Task: estimate the HSE06 at r²SCAN's lattice result for the Mg–Si complex (Mg_Ga–Si_Ga) in GaN (q = 0, point group C1).
Answer: interatomic distance d_Si–N from the defect Si, averaged over 4 adjacent N atoms 1.777 Å

Q: What does DFT (LDA) give for rutile TiO2 codoped with 1 Ga_Ti and 1 Cl_O per 16 f.u. (energetically preferred among the configurations studied, no residual stress, space group No. 8 (Cm), a ≤ b (ideal rutile host axes), monodomain at 0 K with strain held fixed) (remark: the same calculation in r2SCAN+rVV10 missed its lab check; the rutile cell can't hold a distortion that may lower it; the cell is polar, so this may be a frozen ferroelectric's response; undoped rutile TiO2 comes out much too soft)?
A: The large-signal ε_r (E ∥ c, ±1 MV/cm) is 262, the induced dipole moment per unit volume at 1 MV/cm along +c or −c, whichever is dielectrically stiffer is 21.09 μC/cm², the volumetric energy density stored at a c-axis bias of 1 MV/cm of the stiffer polarity is 9.07 J/cm³, the polarization change ΔP from 0 to 1 MV/cm along the softer of the ±c directions is 25.14 μC/cm² and the volumetric energy density stored on charging to 1 MV/cm along c with the softer bias polarity is 9.93 J/cm³.

Task: estimate the DFT (r2SCAN) result for an O atom (neighbours Ga at 1.84 Å (which has 4 O), Ga at 1.85 Å (4 O), Zn at 1.93 Å (4 O); 3.76 Å from the defect) at an O vacancy (charge +2; the missing O was bonded to 2 Ga and 1 Zn; nearest metals Ga at 1.9 Å, Zn at 2.0 Å, Ga at 2.7 Å, Ga at 3.3 Å and Zn at 3.4 Å) in amorphous Ga-Zn oxide (Ga:Zn = 1:1) (remark: not checked against measurements; a learned potential made the glass; without the cell's charged background, about 0.2 eV higher per unit of positive charge; with the core hole its sign may differ).
Answer: ΔE_B(O 1s, initial state) with respect to the pristine-film O average 0.16 eV and initial-state O 1s core-level shift (CLS) from the same atom's binding energy in the pristine structure -0.90 eV

Task: estimate the transition-state theory on r²SCAN+rVV10 result for the etch step HCl(g) → Cl (on 1 Al) + H (on 1 O), with the surface's O-Al and O-Al parted (HCl splitting its H-Cl bond, starting over Al and O) on a-Al2O3 surface at a coverage of 7.2 F nm⁻² (in-plane cell area of 1.11 nm²) (remark: not checked against measurements; a lower path may exist; a surface atom is also pulled from its site; one patch of a glass that a learned potential made; the surface is metastable, as it has a lower form).
Answer: log10 of the rate of passage through the TS in s⁻¹ per free site from the gas-phase reactant at 1 Torr and 600 °C 4.3, log₁₀ of the surface reaction rate constant k (s⁻¹) from the adsorbed state at 25 °C 6.9, log₁₀ of the surface reaction rate constant k (s⁻¹) from the adsorbed state at 250 °C 9.5 and log₁₀ of the surface reaction rate constant k (s⁻¹) from the adsorbed state at 600 °C 10.9

Q: What does r²SCAN on HSE06 geometries give for Cl on O's site next to Mg on Zr's site in monoclinic ZrO2 (P21/c) (charge -2, spin 1/2, on the O site with 3 Zr at a mean 2.09 Å, about C1 symmetry, nucleus: Zr with 6 O at 2.12 to 2.29 Å and 1 Cl at 2.48 Å, with the most spin) (remark: hardly checked against measurements for such a metal; much of the isotropic part may be the PAW potential's error; the isotropic part is numerically unsure by about 3 MHz; the orbital term is left out, and may be large; the isotropic part lacks core polarization; in a test radical the isotropic part was over 25% off the all-electron value)?
A: The ⁹¹Zr Fermi contact term A_iso is 45.6 MHz.

Task: estimate the PBE0-D3(BJ)/SMD//B3LYP-D4 result for the aqueous cleavage of the Si-N bond of SiH(OH)2-NHSiH3 (a cluster model of silicon nitride) by HF with H3PO4 (3 further explicit waters, etchant at 1 mol/L, its parts already together, associative path) (remark: this method missed its lab check; the change with temperature is unreliable; ωB97M-V's Si-N barriers are far below those from measured etch rates).
Answer: log10(k_Eyring/s⁻¹) per bond at 80 °C with 1 mol/L pre-associated etchant 5.4 and log10(k_Eyring/s⁻¹) per bond at 160 °C with 1 mol/L pre-associated etchant 4.8

Task: estimate the r²SCAN-D4/SMD//B3LYP-D4 result for acid hydrolysis of the Si–H bond in SiF3-H by aqueous H3O⁺ (1 M etchant, 3 more waters treated explicitly, associative channel) (remark: this method missed its lab check; the change with temperature is unreliable; probably too high, as the hydronium must stay beside the bond).
Answer: log₁₀(k_TST/s⁻¹) per bond (80 °C, [etchant] = 1 M) -1.8 and log₁₀(k_TST/s⁻¹) per bond (160 °C, [etchant] = 1 M) -1.0

Q: What does transition-state theory with Eckart tunneling on PW6B95-D3(BJ)//ωB97X-D3(BJ) give for Sn(CH3)4 + SiCl2 → Sn(SiCl2CH3)(CH3)3 (insertion, gas phase) (remark: the same calculation in ωB97M-V missed its lab check on rates; may be far slower at low pressure)?
A: The log10 k at 100 °C (high-pressure limit, k in cm³ molecule⁻¹ s⁻¹) is -20.9, the log10 k at 200 °C (high-pressure limit, k in cm³ molecule⁻¹ s⁻¹) is -19.6, the log10 k at 300 °C (high-pressure limit, k in cm³ molecule⁻¹ s⁻¹) is -18.7 and the log10 k at 400 °C (high-pressure limit, k in cm³ molecule⁻¹ s⁻¹) is -18.0.

Task: estimate the hybrid DFT (HSE06) result for interstitial O near the interface of SiO2 on Si0.75Ge0.25(001) strained to Si (1.9 Å into the amorphous SiO2 from interface 1, bonded to 1 Ge + 2 Si at charge +1, bonded to 2 Si at charge -2) (remark: one site in one model; its depth differs with its charge).
Answer: net spin moment, q = +1 1 μ_B, distance from the O atom to its nearest bonded neighbor, Si, in the +1 charge state 1.696 Å, intrinsic atomic orbital (IAO) partial charge of O in charge state +1 -0.85 e and maximum on-site spin moment from Hirshfeld partitioning, on Ge, charge state +1 0.39 μ_B

Q: What does ωB97M-V/SMD//B3LYP-D4 give for the reaction in which HF2⁻, accompanied by NH4⁺, splits the Si–N bond of the silicon nitride model fragment SiF3-NHSiH3 in an aqueous medium (associative mechanism, not the lowest pathway located, 3 additional explicit waters, preformed etchant complex at 1 mol/L) (remark: this method missed its lab check; rough, as a constrained structure stands in for a saddle; the vibrations don't confirm a saddle; ωB97M-V's Si-N barriers are far below those from measured etch rates)?
A: The Gibbs free energy barrier at 25 °C (largest rise from the reactants or any preceding minimum) is 34.1 kJ mol⁻¹.

Q: What does DFT (r2SCAN) give for P on the Ni site at the (111) twin boundary in MnP-type NiSi (preferred segregation site, areal solute density 1/1.14 nm⁻²)?
A: The solute-to-nearest-Ni distance for the P solute is 2.24 Å, the solute-to-nearest-Si distance for the P solute is 2.36 Å, the net Bader charge of the P solute is -0.97 e and the Voronoi volume of the P solute is 13.9 Å^3.

Task: estimate the PW6B95-D3(BJ)//ωB97X-D3(BJ) result for the pre-reaction complex of the gas-phase protolysis WO(NH2)3Cl + NH3 → WO(NH2)4 + HCl (S = 0) (remark: not checked against measurements).
Answer: ΔH(298 K) relative to separated reactants -33.1 kJ mol⁻¹